Compound & Symmetry & Method & Remark & Formation energy from the elements [eV atom⁻¹] & observed \\
\hline
Na3TlF6 & Fm-3m & SevenNet-0 (machine-learned potential) & - & -2.3 & - \\
hexagonal HfN (hafnium nitride) & P6$_{3}$/mmc, #194 & AM05 & - & -1.8 & HfN (B1, Fm-3m): formation enthalpy = -88.2 kcal/mol (298 K) \\
orthorhombic Pb$_{2}$TiVO$_{6}$ (lead titanium vanadium oxide) & Pmm2, #25 & LDA & - & -2.4 & - \\
triclinic CuNiRh$_{2}$F$_{12}$ (copper nickel rhodium fluoride) & P$\bar{1}$, #2 & AM05 & doubtful: it includes the strain energy of another functional's geometry & -1.5 & - \\
monoclinic Ca$_{3}$MnO$_{4}$F & Cc, #9 & PBE+U & - & -3.0 & - \\
trigonal ZrAlN$_{2}$ (zirconium aluminum nitride) & P$\bar{3}$m1, #164 & PBE & - & -1.1 & - \\
tetragonal Gd-Ru-Pb compound GdRu$_{2}$Pb$_{2}$ & I4/mmm, #139 & PBEsol & - & 0.2 & - \\
orthorhombic Fe$_{2}$ZrWO$_{8}$ (iron zirconium tungsten oxide) & Amm2, #38 & PBE & not the ground state & -1.9 & - \\
hexagonal Cu-Ga-Bi compound Cu$_{6}$GaBi & P$\bar{6}$m2, #187 & AM05 & doubtful: it includes the strain energy of another functional's geometry & 0.1 & - \\
monoclinic InAlAsSb & Pm, #6 & PBE & - & -0.2 & - \\
ScTaO4 & Pc & r2SCAN+rVV10 & - & -3.5 & - \\
monoclinic Nb-V-Ga compound NbVGa$_{6}$ & C2/m, #12 & r²SCAN & doubtful: it includes the strain energy of another functional's geometry & -0.3 & - \\